DFT results

formula, case, method, remark, "SAM thickness (uncoated surface's top atom to molecules' top atom, H atoms excluded) [Å]"
adsorbate-free Ru(0001) surface, "ordered monolayer of the carboxylic acid C11H5F17O2 (R-COOH → RCOO* + ½ H2, R = 1H,1H,2H,2H-perfluorodecyl), packing density 3.17 molecules/nm², 2 per supercell", rev-vdW-DF2, this kind of calculation missed its lab check, 13.8
bare Cu(111), "ordered monolayer of the carboxylic acid C13H23F3O2 (R-COOH → RCOO* + ½ H2, R = 12,12,12-trifluorododecyl), 3.04 molecules per nm², 1 per cell", rev-vdW-DF2, this kind of calculation missed its lab check, 12.1